a-In-Zn-O (cation ratio In:Zn = 5:1), O atom (bonded to 3 In and 1 Zn; to 4 In without the defect; 2.80 Å from the defect) at an O vacancy (charge +2; the missing O was bonded to 1 In and 2 Zn; nearest metals In at 2.2 Å, Zn at 2.3 Å, Zn at 2.5 Å, In at 3.2 Å and In at 3.7 Å) | LAK on r2SCAN geometries (remark: such values missed their lab check; a learned potential made the glass; the sign means little, as η is near 1) | ¹⁷O quadrupole coupling constant (C_Q) -2.93 MHz
amorphous InGaZnO_x (In/Ga/Zn molar ratio 1/3/6), O atom (bonded to 2 Ga and 1 Zn; 3.96 Å from the defect) (the lower in coupling of 2 such) at interstitial H (charge -1; as a hydroxyl; nearest metals Ga at 2.5 Å, Zn at 2.5 Å, In at 3.0 Å, In at 3.0 Å and Ga at 3.0 Å) | HSE06 on r2SCAN geometries (remark: such values missed their lab check; a learned potential made the glass; it may ionize in a larger cell; metals trap two of the electrons, and in HSE06 such forms are almost never as stable as charge +1) | ¹⁷O quadrupole coupling constant (C_Q) 5.58 MHz